DFT results

Within transition-state theory on PBEsol, a single Cu adatom at an A step (with a square microfacet) of Hf(0001) (remark: the same calculation in r2SCAN+rVV10 missed its lab check on barriers) is found to have a per-path rate constant for interlayer hopping down the step at 25 °C of 1.8 s⁻¹, a per-path rate constant for interlayer hopping down the step at 100 °C of 480 s⁻¹, a per-path rate constant for interlayer hopping down the step at 250 °C of 290000 s⁻¹ and a per-path rate constant for interlayer hopping down the step at 400 °C of 9.9e+06 s⁻¹.

Within optB88-vdW//rev-vdW-DF2, the elementary step *HCOOH → *CHOH + *O on Ru(0001) in the presence of 1.9 adsorbed MeCp per nm² (1.59 nm² cell) (remark: the same calculation in rev-vdW-DF2 missed its lab check on clean surfaces' barriers; an adsorbed state may be short-lived) is found to have an E_TS − E(separately adsorbed products) of 1.25 eV.

Within ωB97M-V/SMD//B3LYP-D4, the aqueous cleavage of the Ti-N bond of Ti(OOH)(OH)2-NHTi(OH)3 (a cluster model of titanium nitride in peroxide) by H2O2 (keeping its O-O bond) (3 further explicit waters, etchant at 1 mol/L, a path on which the metal first binds the new group) (remark: this method missed its lab check; includes the metal's uptake of water; the metal may hold too few waters; forms with a further bridge, which can be much lower, were left out) is found to have an electronic energy of the third intermediate, bond-intact adduct with a new group other than water on the metal, measured from the separated reactants of -142.0 kJ/mol and an electronic energy ΔE of the product complex referenced to the free reactants of -188.2 kJ/mol.

Within harmonic transition-state theory on rev-vdW-DF2, H2* → 2 H* on the (100) facet of RuAl, Al-terminated and precovered with 5.6 Cl per nm² (1.07 nm² cell) (remark: this method missed its lab check on clean surfaces' barriers; the search may have missed a lower arrangement of the layer) is found to have a log10 of the forward rate constant in s⁻¹ at 200 °C of 2.3, a log10 of the forward rate constant in s⁻¹ at 300 °C of 4.1, a log10 of the forward rate constant in s⁻¹ at 400 °C of 5.3, a log10 k_b (s⁻¹ per site, unit coverages) at 300 °C of -0.1 and a log10 of the unblocked reaction probability per gas-surface encounter at 300 °C (no blocking by the layer) of -9.2.